Q: What does r²SCAN with HSE06's shift give for amorphous Ti41Al30Ta29 oxide (remark: a learned potential made the glass)?
A: The theoretical optical gap E_opt from Tauc extrapolation is 4.24 eV and the index of refraction (n) for 633 nm light is 2.114.

Q: What does r²SCAN with HSE06's shift give for a-Al-Si-O (cation ratio Al:Si = 62:38) (remark: a learned potential made the glass)?
A: The theoretical optical gap E_opt from Tauc extrapolation is 6.16 eV and the index of refraction (n) for 633 nm light is 1.584.

Q: What does r²SCAN with HSE06's shift give for a-(La₀.₈₆Sc₀.₁₄)₂O₃ (remark: a learned potential made the glass)?
A: The theoretical optical gap E_opt from Tauc extrapolation is 4.88 eV and the index of refraction (n) for 633 nm light is 2.096.

Task: estimate the r²SCAN with HSE06's shift result for amorphous silicon-sulfur (33 at.% Si and 67 at.% S) (remark: a learned potential made the glass; this method failed a lab check: Tauc gap, between like materials).
Answer: theoretical optical gap E_opt from Tauc extrapolation 3.62 eV

Q: What does r2SCAN meta-GGA give for amorphous cobalt-boron-carbon alloy (80 at.% Co, 14 at.% B and 6 at.% C) (remark: a learned potential made the glass)?
A: The volumetric mass density is 8.390 g/cm^3, the mean coordination number is 11.9, the mean nearest-neighbour bond distance is 2.399 Å and the E_form is 0.116 eV atom⁻¹.

Task: estimate the r²SCAN with HSE06's shift result for a-Ta-Al-Ti-O (cation ratio Ta:Al:Ti = 58:31:11) (remark: a learned potential made the glass).
Answer: theoretical optical gap E_opt from Tauc extrapolation 4.52 eV and index of refraction (n) for 633 nm light 1.992

Task: estimate the r²SCAN+rVV10 result for amorphous Ga72Mg18Sn10 oxide (remark: a learned potential made the glass).
Answer: volumetric mass density 5.131 g/cm^3, elastic modulus 117 GPa, avg. CN of cations 4.75, mean nearest-neighbour bond distance 1.938 Å and E_form -2.12 eV atom⁻¹

Q: What does r²SCAN with HSE06's shift give for a-Zr₂₈.₉Sr₁₀.₇O₄₄.₁N₁₆.₃ (remark: a learned potential made the glass)?
A: The theoretical optical gap E_opt from Tauc extrapolation is 3.40 eV and the index of refraction (n) for 633 nm light is 2.267.

Task: estimate the r²SCAN with HSE06's shift result for amorphous Si60C40 at 2.342 g/cm³ (remark: a learned potential made the glass; this method failed a lab check: refractive index).
Answer: index of refraction (n) for 633 nm light 2.929

Q: What does r2SCAN meta-GGA give for amorphous Zr39Hf27Si18Sr16 oxynitride with 32% N (remark: a learned potential made the glass)?
A: The static k value is 17.6.

Q: What does r²SCAN with HSE06's shift give for a-La-Zr-Hf-O (cation ratio La:Zr:Hf = 65:27:8) (remark: a learned potential made the glass)?
A: The theoretical optical gap E_opt from Tauc extrapolation is 5.24 eV and the index of refraction (n) for 633 nm light is 2.087.

Task: estimate the r²SCAN with HSE06's shift result for a-IGTO (In:Sn:Ga = 50:43:7) (remark: a learned potential made the glass).
Answer: index of refraction (n) for 633 nm light 2.091

Q: What does r2SCAN meta-GGA give for a-Sn-In-W-Zn-O (cation ratio Sn:In:W:Zn = 52:20:18:10) (remark: a learned potential made the glass)?
A: The static k value is 13.7.

Q: What does r2SCAN meta-GGA give for amorphous Si56H29N15 at 2.368 g/cm³ (remark: a learned potential made the glass)?
A: The static k value is 12.1.

Q: What does r²SCAN with HSE06's shift give for a-Al₃₁.₅Y₁₀.₃Sc₃.₁O₃₀.₃N₂₄.₈ (remark: a learned potential made the glass)?
A: The theoretical optical gap E_opt from Tauc extrapolation is 4.18 eV and the index of refraction (n) for 633 nm light is 2.010.

Q: What does r²SCAN+rVV10 give for amorphous germanium-tellurium-selenium (11 at.% Ge, 10 at.% Te and 79 at.% Se) (remark: a learned potential made the glass)?
A: The volumetric mass density is 4.398 g/cm^3, the elastic modulus is 12.6 GPa, the mean coordination number is 2.25, the mean nearest-neighbour bond distance is 2.415 Å and the E_form is -0.00551 eV atom⁻¹.